Formula  Space group  System  experiment  Functional  Result
zinc-blende gallium mononitride  F$\bar{4}$3m, #216  +3% biaxial strain parallel to (001)  unstrained GaN (zincblende, F-43m): band gap 3.28 eV  GW (G0W0 from LDA)  calculated minimum direct band gap 2.630 eV
tetragonal BaPbZrHfO$_6$  P4mm, #99  under an applied pressure of 5 GPa  -  r2SCAN  cell parameter a 4.123 Å; lattice parameter c 8.270 Å; volumetric mass density 8.392 g cm⁻³; mean nearest-neighbor separation 2.200 Å; mean bond length between the Hf site and its 6 nearest neighbours 2.055 Å
monoclinic Cd$_3$ZnSSe$_3$  Pm, #6  +0.8% biaxial strain parallel to (001)  -  PBE  first-shell Zn bond distance (max.) 2.558 Å; strain along the (001) plane normal -0.792 %
hexagonal RuRh  P$\bar{6}$m2, #187  -  -  PBEsol  volumetric mass density 12.64 g cm⁻³; mean nearest-neighbor separation 2.644 Å; cell parameter a 2.688 Å; lattice parameter c 4.282 Å; shortest Rh nearest-neighbor distance 2.644 Å